First-principles data

compound	case	functional	remark	result
loss of one H atom from adsorbed CH3N(C)CH2CN(CH2)CH3 to the Ni(111) surface, leaving CH3N(C)CH2CN(CH)CH3* and H*	-	optB88-vdW//rev-vdW-DF2	the same calculation in rev-vdW-DF2 missed its lab check	activation energy (E_a) relative to the adsorbed reactant state 0.67 eV
SiGe (F-43m) with Tl on 3.12% of the Si sites (7.3×10²⁰ cm⁻³)	ordered alloy, periodic array of neutral dopants, at the undoped r2SCAN lattice, no spin-orbit coupling	LAK on r2SCAN geometries	not checked against measurements	number of valence-band holes per acceptor 1
interstitially incorporated In in amorphous SiO2	Fermi level at the middle of the band gap	PBEsol on r2SCAN geometries	not checked against measurements; a learned potential made the glass	lowest-energy charge state 1 e
I4/mmm Pt2Si(112) under a thin melt-quenched Al2O3 layer	layer of 51 atoms per nm², mean of 2 samples, 137 Å² surface cell	DFT (r2SCAN)	not checked against measurements; a learned potential made the layer	share of surface-reflected electrons that conserve k∥ 0.45; fraction of electrons reflected into a different band 0.36
4H-SiC	Cl_{C}, 4H polytype, charge +2, spin 1/2, on the hexagonal site of C, about Cs symmetry, nucleus: Si with 3 C at 1.83 Å, 1 Cl at 2.50 Å and 3 Si at 2.62 to 2.63 Å, with the most spin	DD-PBE0 on HSE06 geometries	the isotropic part lacks core polarization	A_iso(²⁹Si) -111 MHz; ²⁹Si anisotropic HFCC A_aniso (A∥ = A_iso + 2A_aniso) -43.6 MHz
gaseous ZnCp⁻	singlet, anion of: (cyclopentadienyl)zinc	ωB97X-D3(BJ)	-	energy of zero-point vibrations 2.227 eV
homogeneous gas reaction in which MoF6 and AlH3 swap ligands to yield MoHF5 and AlH2F	-	PBE0-D3(BJ)//ωB97X-D3(BJ)	not checked against measurements	TS enthalpy at 298 K relative to separated reactants (singlet pathway, step 1 of 2) -6.1 kJ mol⁻¹
H:GaP(001)-2×2	reaction Zn(CH3)2(g) + H* → ZnCH3* + CH4(g) (exchange with a surface group; the molecule's C atom bonds to the surface group's H atom, and the rest of the molecule stays on the surface) at a surface P atom, 1 H atom per dimer, A_cell = 1.18 nm²	ωB97M-V//r2SCAN+rVV10	not checked against measurements	adsorption energy of the reactant before it reacts (negative values mean binding) -0.53 eV; overall reaction energy, from separated reactants to separated products -1.11 eV; E_rxn with the gaseous product still adsorbed, relative to the separated reactants -1.28 eV; desorption energy of the gaseous product 0.17 eV
gas-phase reaction V(nPr)4 → V(nPr)3 + nPr	-	a collision-limit estimate on PBE0-D3(BJ)	not checked against measurements	maximum possible log10 k∞ at 200 °C, k∞ in s⁻¹ -0.4; maximum possible log10 k∞ at 300 °C, k∞ in s⁻¹ 3.2; maximum possible log10 k∞ at 400 °C, k∞ in s⁻¹ 5.7
gaseous PO(OMe)	name: methoxooxophosphorus	ωB97M-V without VV10//ωB97X-D3(BJ)	-	dipole moment 2.34 D
a-SiCN:H (39 at.% H, Si36N22C28H54)	one HF molecule, most stable location in one simulation box, center-to-nearest-atom distance in undisturbed glass: 1.89 Å, shortest contact: H···N 1.34 Å	rev-vdW-DF2 on r2SCAN+rVV10 geometries	not checked against measurements; the glass is a bond-switching model; for the intact gas, which may also react with the glass	solution energy E_sol (gas-phase reference, negative = bound) -0.67 eV
gaseous TaF(NH2)⁺	cation of: amidofluorotantalum	ωB97M-V//ωB97X-D3(BJ)	a ground state's spin is unsure	ground-state 2S + 1 value 3